DFT results

| Crystal | Symmetry | System | Theory | ¹⁴N quadrupole coupling constant e²qQ/h [MHz] | Site spin magnetisation (Voronoi-cell integration) [electrons] |
|---|---|---|---|---|---|
| wurtzite AlN | P63mc | O on N's site next to Zr on Al's site, charge -1, spin 1/2, about Cs symmetry, nucleus: N with 4 Al at 1.89 to 1.92 Å, 3.51 Å from the atom with the most spin, mean of 2 alike | r²SCAN on HSE06 geometries | 0.24 | 0.029 |